formula, space group, system, method, remark, result
Pd3Be, "Cmcm, no. 63", "relaxed using the r2SCAN functional, a the shortest axis and b the longest", PBEsol + Boltzmann transport with a constant relaxation time, the same calculation in r2SCAN missed its lab check on Hall coefficients for a constant mean free path, ordinary weak-field Hall coefficient at 295 K (negative if electron-like) (field along a) -1.89 ×10⁻¹⁰ m³/C; ordinary weak-field Hall coefficient at 295 K (negative if electron-like) (field along b) -2.62 ×10⁻¹⁰ m³/C; ordinary weak-field Hall coefficient at 295 K (negative if electron-like) (field along c) -1.56 ×10⁻¹⁰ m³/C; ordinary weak-field Hall coefficient at 295 K (negative if electron-like) (averaged over directions) -2.02 ×10⁻¹⁰ m³/C
LiPt2, Fd-3m, r2SCAN structure, r2SCAN + SOC + Boltzmann transport with a constant relaxation time, the same calculation in r2SCAN missed its lab check on Hall coefficients for a constant mean free path, ordinary weak-field Hall coefficient at 295 K (negative if electron-like) 2.58 ×10⁻¹⁰ m³/C
AuCu3-type YPt3, -, -, RPBE + Boltzmann transport with electron-phonon scattering, the same calculation in r2SCAN missed its lab check on Hall coefficients for a constant mean free path, ordinary weak-field Hall coefficient at 295 K (negative if electron-like) 2.65 ×10⁻¹⁰ m³/C; phonon-limited Hall mobility at 295 K 17 cm²/(V s)
BaPd, "Cmcm, no. 63", b > c > a, PBEsol + Boltzmann transport with electron-phonon scattering, the same calculation in r2SCAN missed its lab check on Hall coefficients for a constant mean free path; so anisotropic that a polycrystal's value can lie far from the mean; the functionals disagree on the Hall coefficient's sign, ordinary weak-field Hall coefficient at 295 K (negative if electron-like) (field along a) 32.5 ×10⁻¹⁰ m³/C; ordinary weak-field Hall coefficient at 295 K (negative if electron-like) (field along b) 40.2 ×10⁻¹⁰ m³/C; ordinary weak-field Hall coefficient at 295 K (negative if electron-like) (field along c) -23.2 ×10⁻¹⁰ m³/C; ordinary weak-field Hall coefficient at 295 K (negative if electron-like) (averaged over directions) 16.5 ×10⁻¹⁰ m³/C; phonon-limited Hall mobility at 295 K (from the means over directions) 58 cm²/(V s)
K6ZnBi5, "Pmmn, no. 59", "relaxed using the r2SCAN functional, a the shortest axis and b the longest", LAK + Boltzmann transport with a constant mean free path, "the same calculation in r2SCAN missed its lab check; without dispersion, so weakly bound layers or chains may lie too far apart; its Fermi surface is small, so slight doping could change this greatly; the mean Hall coefficient's sign depends on the scattering that is assumed; so anisotropic that a polycrystal's value can lie far from the mean; numerically unsure, as it hardly conducts in one direction", ordinary weak-field Hall coefficient at 295 K (negative if electron-like) (field along a) -125 ×10⁻¹⁰ m³/C; ordinary weak-field Hall coefficient at 295 K (negative if electron-like) (field along b) 38.3 ×10⁻¹⁰ m³/C; ordinary weak-field Hall coefficient at 295 K (negative if electron-like) (field along c) 43.5 ×10⁻¹⁰ m³/C; ordinary weak-field Hall coefficient at 295 K (negative if electron-like) (averaged over directions) -14.5 ×10⁻¹⁰ m³/C
CsCl-type HfRu, -, -, r2SCAN + Boltzmann transport with electron-phonon scattering, this method missed its lab check on Hall coefficients for a constant mean free path, ordinary weak-field Hall coefficient at 295 K (negative if electron-like) 14.5 ×10⁻¹⁰ m³/C; phonon-limited Hall mobility at 295 K 270 cm²/(V s)
Mg2Tl, "P-62m, no. 189", relaxed using the r2SCAN functional, r2SCAN + Boltzmann transport with a constant mean free path, this method missed its lab check; a component's sign depends on the scattering that is assumed, ordinary weak-field Hall coefficient at 295 K (negative if electron-like) (field along a) 2.04 ×10⁻¹⁰ m³/C; ordinary weak-field Hall coefficient at 295 K (negative if electron-like) (field along c) -0.512 ×10⁻¹⁰ m³/C; ordinary weak-field Hall coefficient at 295 K (negative if electron-like) (averaged over directions) 1.19 ×10⁻¹⁰ m³/C
D023-ZrGa3, "I4/mmm, no. 139", relaxed using the r2SCAN functional, r2SCAN + Boltzmann transport with a constant relaxation time, this method missed its lab check on Hall coefficients for a constant mean free path; so anisotropic that a polycrystal's value can lie far from the mean, ordinary weak-field Hall coefficient at 295 K (negative if electron-like) (field along a) -4.62 ×10⁻¹⁰ m³/C; ordinary weak-field Hall coefficient at 295 K (negative if electron-like) (field along c) -2.33 ×10⁻¹⁰ m³/C; ordinary weak-field Hall coefficient at 295 K (negative if electron-like) (averaged over directions) -3.86 ×10⁻¹⁰ m³/C
NiAs-type IrSn, -, relaxed using the r2SCAN functional, PBEsol + Boltzmann transport with a constant mean free path, the same calculation in r2SCAN missed its lab check; a component's sign depends on the scattering that is assumed, ordinary weak-field Hall coefficient at 295 K (negative if electron-like) (field along a) -0.855 ×10⁻¹⁰ m³/C; ordinary weak-field Hall coefficient at 295 K (negative if electron-like) (field along c) -1.03 ×10⁻¹⁰ m³/C; ordinary weak-field Hall coefficient at 295 K (negative if electron-like) (averaged over directions) -0.915 ×10⁻¹⁰ m³/C
YRu4Sn6, "I-42m, no. 121", relaxed using the r2SCAN functional, PBEsol + Boltzmann transport with a constant relaxation time, the same calculation in r2SCAN missed its lab check on Hall coefficients for a constant mean free path, ordinary weak-field Hall coefficient at 295 K (negative if electron-like) (field along a) 6.18 ×10⁻¹⁰ m³/C; ordinary weak-field Hall coefficient at 295 K (negative if electron-like) (field along c) 13.6 ×10⁻¹⁰ m³/C; ordinary weak-field Hall coefficient at 295 K (negative if electron-like) (averaged over directions) 8.65 ×10⁻¹⁰ m³/C
AlB2-type MgB2, -, relaxed using the r2SCAN functional, LAK + Boltzmann transport with a constant relaxation time, the same calculation in r2SCAN missed its lab check on Hall coefficients for a constant mean free path, ordinary weak-field Hall coefficient at 295 K (negative if electron-like) (field along a) -0.655 ×10⁻¹⁰ m³/C; ordinary weak-field Hall coefficient at 295 K (negative if electron-like) (field along c) 2.23 ×10⁻¹⁰ m³/C; ordinary weak-field Hall coefficient at 295 K (negative if electron-like) (averaged over directions) 0.307 ×10⁻¹⁰ m³/C
PtSn4-type IrSn4, -, "structure optimized with r2SCAN, axes chosen so that b > a > c", HSE06 + Boltzmann transport with a constant relaxation time, the same calculation in r2SCAN missed its lab check on Hall coefficients for a constant mean free path, ordinary weak-field Hall coefficient at 295 K (negative if electron-like) (field along a) 2.74 ×10⁻¹⁰ m³/C; ordinary weak-field Hall coefficient at 295 K (negative if electron-like) (field along b) 5.97 ×10⁻¹⁰ m³/C; ordinary weak-field Hall coefficient at 295 K (negative if electron-like) (field along c) 4.76 ×10⁻¹⁰ m³/C; ordinary weak-field Hall coefficient at 295 K (negative if electron-like) (averaged over directions) 4.49 ×10⁻¹⁰ m³/C
SrPt2As2, "P21/c, no. 14", "r²SCAN geometry, b < c < a setting", LAK + Boltzmann transport with a constant mean free path, the same calculation in r2SCAN missed its lab check; a component's sign depends on the scattering that is assumed; so anisotropic that a polycrystal's value can lie far from the mean, ordinary weak-field Hall coefficient at 295 K (negative if electron-like) (averaged over directions) -0.027 ×10⁻¹⁰ m³/C
V2IrB2, "Pnnm, no. 58", "structure optimized with r2SCAN, axes chosen so that b > a > c", r2SCAN + SOC + Boltzmann transport with a constant relaxation time, the same calculation in r2SCAN missed its lab check on Hall coefficients for a constant mean free path; a component's sign depends on the scattering that is assumed; so anisotropic that a polycrystal's value can lie far from the mean, ordinary weak-field Hall coefficient at 295 K (negative if electron-like) (field along a) -1.47 ×10⁻¹⁰ m³/C; ordinary weak-field Hall coefficient at 295 K (negative if electron-like) (field along b) 0.324 ×10⁻¹⁰ m³/C; ordinary weak-field Hall coefficient at 295 K (negative if electron-like) (field along c) -0.620 ×10⁻¹⁰ m³/C; ordinary weak-field Hall coefficient at 295 K (negative if electron-like) (averaged over directions) -0.588 ×10⁻¹⁰ m³/C
LaNi, "Cmcm, no. 63", b > c > a, r2SCAN + Boltzmann transport with electron-phonon scattering, this method missed its lab check on Hall coefficients for a constant mean free path; so anisotropic that a polycrystal's value can lie far from the mean, ordinary weak-field Hall coefficient at 295 K (negative if electron-like) (field along a) -1.93 ×10⁻¹⁰ m³/C; ordinary weak-field Hall coefficient at 295 K (negative if electron-like) (field along b) 0.433 ×10⁻¹⁰ m³/C; ordinary weak-field Hall coefficient at 295 K (negative if electron-like) (field along c) -0.673 ×10⁻¹⁰ m³/C; ordinary weak-field Hall coefficient at 295 K (negative if electron-like) (averaged over directions) -0.722 ×10⁻¹⁰ m³/C; phonon-limited Hall mobility at 295 K (from the means over directions) 1.7 cm²/(V s)
YMgGa, "P-62m, no. 189", relaxed using the r2SCAN functional, HSE06 + Boltzmann transport with a constant relaxation time, the same calculation in r2SCAN missed its lab check on Hall coefficients for a constant mean free path; the mean Hall coefficient's sign depends on the scattering that is assumed; so anisotropic that a polycrystal's value can lie far from the mean, ordinary weak-field Hall coefficient at 295 K (negative if electron-like) (field along a) -38.4 ×10⁻¹⁰ m³/C; ordinary weak-field Hall coefficient at 295 K (negative if electron-like) (field along c) 216 ×10⁻¹⁰ m³/C; ordinary weak-field Hall coefficient at 295 K (negative if electron-like) (averaged over directions) 46.5 ×10⁻¹⁰ m³/C
NaPd3H2, "Cmmm, no. 65", "structure optimized with r2SCAN, axes chosen so that b > a > c", r2SCAN + Boltzmann transport with a constant relaxation time, this method missed its lab check on Hall coefficients for a constant mean free path; the mean Hall coefficient's sign depends on the scattering that is assumed; so anisotropic that a polycrystal's value can lie far from the mean, ordinary weak-field Hall coefficient at 295 K (negative if electron-like) (field along a) -2.24 ×10⁻¹⁰ m³/C; ordinary weak-field Hall coefficient at 295 K (negative if electron-like) (field along b) -2.13 ×10⁻¹⁰ m³/C; ordinary weak-field Hall coefficient at 295 K (negative if electron-like) (field along c) -0.667 ×10⁻¹⁰ m³/C; ordinary weak-field Hall coefficient at 295 K (negative if electron-like) (averaged over directions) -1.68 ×10⁻¹⁰ m³/C
Hf2Al, "I4/mcm, no. 140", relaxed using the r2SCAN functional, r2SCAN + SOC + Boltzmann transport with a constant mean free path, the same calculation in r2SCAN missed its lab check; so anisotropic that a polycrystal's value can lie far from the mean, ordinary weak-field Hall coefficient at 295 K (negative if electron-like) (field along a) 0.326 ×10⁻¹⁰ m³/C; ordinary weak-field Hall coefficient at 295 K (negative if electron-like) (field along c) 4.26 ×10⁻¹⁰ m³/C; ordinary weak-field Hall coefficient at 295 K (negative if electron-like) (averaged over directions) 1.64 ×10⁻¹⁰ m³/C
LaGeI, "P-3m1, no. 164", relaxed using the r2SCAN functional, r2SCAN + Boltzmann transport with a constant relaxation time, "this method missed its lab check on Hall coefficients for a constant mean free path; without dispersion, so weakly bound layers or chains may lie too far apart; so anisotropic that a polycrystal's value can lie far from the mean; numerically unsure, as it hardly conducts in one direction", ordinary weak-field Hall coefficient at 295 K (negative if electron-like) (field along a) -3.27 ×10⁻¹⁰ m³/C; ordinary weak-field Hall coefficient at 295 K (negative if electron-like) (field along c) -2.56 ×10⁻¹⁰ m³/C; ordinary weak-field Hall coefficient at 295 K (negative if electron-like) (averaged over directions) -3.03 ×10⁻¹⁰ m³/C
La3Sn4, "Cmcm, no. 63", "r2SCAN-relaxed structure, a < b < c", r2SCAN + SOC + Boltzmann transport with a constant mean free path, the same calculation in r2SCAN missed its lab check, ordinary weak-field Hall coefficient at 295 K (negative if electron-like) (field along a) 2.17 ×10⁻¹⁰ m³/C; ordinary weak-field Hall coefficient at 295 K (negative if electron-like) (field along b) 16.3 ×10⁻¹⁰ m³/C; ordinary weak-field Hall coefficient at 295 K (negative if electron-like) (field along c) 11.5 ×10⁻¹⁰ m³/C; ordinary weak-field Hall coefficient at 295 K (negative if electron-like) (averaged over directions) 9.97 ×10⁻¹⁰ m³/C
LaRu4P12, "Im-3, no. 204", relaxed using the r2SCAN functional, PBEsol + Boltzmann transport with a constant relaxation time, the same calculation in r2SCAN missed its lab check on Hall coefficients for a constant mean free path, ordinary weak-field Hall coefficient at 295 K (negative if electron-like) 7.53 ×10⁻¹⁰ m³/C
YCI, "C2/m, no. 12", "geometry optimized at the r²SCAN level, axis convention b < a < c", r2SCAN + SOC + Boltzmann transport with a constant relaxation time, "the same calculation in r2SCAN missed its lab check on Hall coefficients for a constant mean free path; without dispersion, so weakly bound layers or chains may lie too far apart; so anisotropic that a polycrystal's value can lie far from the mean; numerically unsure, as it hardly conducts in one direction", ordinary weak-field Hall coefficient at 295 K (negative if electron-like) (averaged over directions) 13.2 ×10⁻¹⁰ m³/C
Pt3Si, "Pnma, no. 62", "structure optimized with r2SCAN, axes chosen so that b > a > c", r2SCAN + Boltzmann transport with a constant mean free path, "this method missed its lab check; a component's sign depends on the scattering that is assumed; the bands' parts of the mean Hall coefficient nearly cancel, so unequal scattering could change even its sign", ordinary weak-field Hall coefficient at 295 K (negative if electron-like) (field along a) 5.48 ×10⁻¹⁰ m³/C; ordinary weak-field Hall coefficient at 295 K (negative if electron-like) (field along b) -0.609 ×10⁻¹⁰ m³/C; ordinary weak-field Hall coefficient at 295 K (negative if electron-like) (field along c) 10.4 ×10⁻¹⁰ m³/C; ordinary weak-field Hall coefficient at 295 K (negative if electron-like) (averaged over directions) 5.08 ×10⁻¹⁰ m³/C
YNiSi3, Cmmm, "r2SCAN structure, axes a < c < b", HSE06 + Boltzmann transport with a constant mean free path, the same calculation in r2SCAN missed its lab check; a component's sign depends on the scattering that is assumed; so anisotropic that a polycrystal's value can lie far from the mean, ordinary weak-field Hall coefficient at 295 K (negative if electron-like) (field along a) -1.02 ×10⁻¹⁰ m³/C; ordinary weak-field Hall coefficient at 295 K (negative if electron-like) (field along b) 4.85 ×10⁻¹⁰ m³/C; ordinary weak-field Hall coefficient at 295 K (negative if electron-like) (field along c) -4.78 ×10⁻¹⁰ m³/C; ordinary weak-field Hall coefficient at 295 K (negative if electron-like) (averaged over directions) -0.319 ×10⁻¹⁰ m³/C
Ca3Ir4Ge4, "I-43m, no. 217", relaxed using the r2SCAN functional, r2SCAN + Boltzmann transport with a constant mean free path, "this method missed its lab check; the bands' parts of the mean Hall coefficient nearly cancel, so unequal scattering could change even its sign", ordinary weak-field Hall coefficient at 295 K (negative if electron-like) -2.03 ×10⁻¹⁰ m³/C
ZrNiGa, "P-62m, no. 189", relaxed using the r2SCAN functional, LAK + Boltzmann transport with a constant relaxation time, "the same calculation in r2SCAN missed its lab check on Hall coefficients for a constant mean free path; so anisotropic that a polycrystal's value can lie far from the mean; numerically unsure, as it hardly conducts in one direction", ordinary weak-field Hall coefficient at 295 K (negative if electron-like) (field along a) -0.713 ×10⁻¹⁰ m³/C; ordinary weak-field Hall coefficient at 295 K (negative if electron-like) (field along c) 19.0 ×10⁻¹⁰ m³/C; ordinary weak-field Hall coefficient at 295 K (negative if electron-like) (averaged over directions) 5.87 ×10⁻¹⁰ m³/C
tetragonal Mo5Si3, I4/mcm, r2SCAN structure, r2SCAN + SOC + Boltzmann transport with a constant relaxation time, the same calculation in r2SCAN missed its lab check on Hall coefficients for a constant mean free path, ordinary weak-field Hall coefficient at 295 K (negative if electron-like) (field along a) -1.30 ×10⁻¹⁰ m³/C; ordinary weak-field Hall coefficient at 295 K (negative if electron-like) (field along c) 2.26 ×10⁻¹⁰ m³/C; ordinary weak-field Hall coefficient at 295 K (negative if electron-like) (averaged over directions) -0.112 ×10⁻¹⁰ m³/C
BaNi2Al9, P6/mmm, r2SCAN structure, PBEsol + Boltzmann transport with a constant mean free path, the same calculation in r2SCAN missed its lab check; a component's sign depends on the scattering that is assumed, ordinary weak-field Hall coefficient at 295 K (negative if electron-like) (field along a) -0.880 ×10⁻¹⁰ m³/C; ordinary weak-field Hall coefficient at 295 K (negative if electron-like) (field along c) 2.92 ×10⁻¹⁰ m³/C; ordinary weak-field Hall coefficient at 295 K (negative if electron-like) (averaged over directions) 0.386 ×10⁻¹⁰ m³/C
CuNbTe2, "P21/m, no. 11", "geometry optimized at the r²SCAN level, axis convention b < a < c", HSE06 + Boltzmann transport with a constant mean free path, the same calculation in r2SCAN missed its lab check; so anisotropic that a polycrystal's value can lie far from the mean, ordinary weak-field Hall coefficient at 295 K (negative if electron-like) (averaged over directions) 4.78 ×10⁻¹⁰ m³/C
B2 LiPd, -, -, r2SCAN + Boltzmann transport with electron-phonon scattering, this method missed its lab check on Hall coefficients for a constant mean free path, ordinary weak-field Hall coefficient at 295 K (negative if electron-like) -1.07 ×10⁻¹⁰ m³/C; phonon-limited Hall mobility at 295 K 40 cm²/(V s)
ullmannite-type PdSbS, -, relaxed using the r2SCAN functional, LAK + Boltzmann transport with a constant mean free path, the same calculation in r2SCAN missed its lab check; the mean Hall coefficient's sign depends on the scattering that is assumed, ordinary weak-field Hall coefficient at 295 K (negative if electron-like) 9.68 ×10⁻¹⁰ m³/C
Pd5ZnP, P4/mmm, r2SCAN structure, r2SCAN + Boltzmann transport with a constant mean free path, this method missed its lab check, ordinary weak-field Hall coefficient at 295 K (negative if electron-like) (field along a) 3.73 ×10⁻¹⁰ m³/C; ordinary weak-field Hall coefficient at 295 K (negative if electron-like) (field along c) -0.281 ×10⁻¹⁰ m³/C; ordinary weak-field Hall coefficient at 295 K (negative if electron-like) (averaged over directions) 2.39 ×10⁻¹⁰ m³/C